Computed values

formula  symmetry  experiment  functional  E_f [eV per atom]
PH3F2  P63/mmc  -  r²SCAN+D4  -1.15
Ag2RuTaO6 (silver ruthenium tantalum oxide)  C2/c  -  r²SCAN  -1.48
Fr2PdBr2Cl2  Cmmm  -  r²SCAN+rVV10  -1.48
CaCO3  P321  CaCO3 (R-3c): formation enthalpy = -1206.9 kJ/mol (298 K)  HSE  -2.34
CrOF2  C2/c  -  r²SCAN+rVV10  -2.56
Li3MgTaO5 (lithium magnesium tantalum oxide)  P-1  -  r²SCAN  -2.77
C2H6O2Se  C2/c  -  r²SCAN+D4  -0.25
CsCoS2 (cesium cobalt sulfide)  I-42d  -  r²SCAN  -0.79
Ba2YCuO4  P4/mmm  -  r²SCAN  -2.70
intermetallic Ni2Pd4CuZn  P4/mmm  -  r²SCAN  -0.16
Cu4B12S7  F4132  -  r²SCANh  -0.23
SrCa(CO3)2  P-1  -  r²SCAN  -2.44
intermetallic GdMg4Pd2Ag3  I4/m  -  r²SCAN  -0.40
Na3Mn4AgBi4  I4mm  -  r²SCAN+rVV10  -0.21
Ga2S3 (gallium sulfide)  R3m  Ga2S3 (Cc): formation enthalpy = -122.8 kcal/mol (298 K)  r²SCAN  -0.74
K2MnAs (potassium manganese arsenide)  P4/nmm  -  r²SCAN  -0.47
FeBrF2  Immm  -  r²SCAN+U  -1.92
WO3 (tungsten oxide)  I222  WO3 (monoclinic, P21/c): formation enthalpy = -842.7 kJ/mol (298 K)  r²SCAN+rVV10  -2.33
LuVO3 (lutetium vanadium oxide)  Cc  -  r²SCAN  -3.22
RbBr3 (rubidium bromide)  P4/mmm  RbBr3 (Pnma): formation enthalpy = -100 kcal/mol (298 K)  r²SCAN+rVV10  -0.99
rhombohedral FeF3  -  formation enthalpy = -1042 kJ/mol (trigonal)  PBE+U  -2.65
Ti2Te2S  R-3m  -  r²SCAN+rVV10  -1.14
Cu2ZnCl4  I-4  -  r²SCAN+rVV10  -0.94
BaTe2O7  Imma  -  r²SCAN  -1.43
Hf4C3Br2  P-3m1  -  r²SCAN+rVV10  -1.22
CsCoO2  Fd-3m  -  r²SCAN+rVV10  -1.44
Cu3BI6  P1  -  HSE06+D3  -0.13
LaBiOSe2  R-3m  -  r²SCAN+rVV10  -1.92
Cu3PS4  P63mc  -  r²SCAN+rVV10  -0.36
intermetallic TaNb2Bi3  Cmme  -  GGA-PBE  0.04
Be4CrO5 (beryllium chromium oxide)  P42/mmc  -  r²SCAN+U  -2.79
SrMnIrO6 (strontium manganese iridium oxide)  Pna21  -  r²SCAN  -1.75